First-principles data

- a shorted capacitor of tetragonal (P4mm) PbZr0.5Ti0.5O3 (001) between O-ended IrO2(101) electrodes, 11 cation planes thick, ending in PbO, ordered alloy, rutile IrO2 strained to fit the film, single domain, planes counted from the interface that the polarization points away from: r2SCAN+rVV10 (remark: not checked against measurements; the electrode is strained by up to 5.9%; an interface reacted) out-of-plane polar cation-anion offset in cation plane 1 0.57 Å, out-of-plane polar cation-anion offset in cation plane 2 0.32 Å, out-of-plane polar cation-anion offset in cation plane 3 0.46 Å, out-of-plane polar cation-anion offset in cation plane 4 0.34 Å, out-of-plane polar cation-anion offset in cation plane 5 0.45 Å, out-of-plane polar cation-anion offset in cation plane 6 0.34 Å
- a shorted capacitor of wurtzite Al0.67Sc0.33N (0001) between Mo(110) electrodes, 8 cation planes thick, ordered alloy with zigzag chains of the rarer cation, bcc Mo strained to fit the film, single domain, with 1/3 F added for each outermost cation at its top interface, polarized away from the top interface, planes counted from the interface that the polarization points away from: r2SCAN+rVV10 (remark: not checked against measurements; an interface reacted) out-of-plane polar cation-anion offset in cation plane 1 0.80 Å, out-of-plane polar cation-anion offset in cation plane 2 0.53 Å, out-of-plane polar cation-anion offset in cation plane 3 0.50 Å, out-of-plane polar cation-anion offset in cation plane 4 0.51 Å, out-of-plane polar cation-anion offset in cation plane 5 0.51 Å, out-of-plane polar cation-anion offset in cation plane 6 0.51 Å
- short-circuited TiN(111)/Al0.86B0.14N(0001)/TiN(111) capacitor with a wurtzite film and Ti-terminated electrodes, 8 cation planes thick, ordered alloy with zigzag chains of the rarer cation, rock-salt TiN strained to fit the film, single domain, planes counted from the interface that the polarization points away from: r2SCAN+rVV10 (remark: not checked against measurements; an interface reacted) out-of-plane polar cation-anion offset in cation plane 1 0.65 Å, out-of-plane polar cation-anion offset in cation plane 2 0.56 Å, out-of-plane polar cation-anion offset in cation plane 3 0.57 Å, out-of-plane polar cation-anion offset in cation plane 4 0.57 Å, out-of-plane polar cation-anion offset in cation plane 5 0.56 Å, out-of-plane polar cation-anion offset in cation plane 6 0.57 Å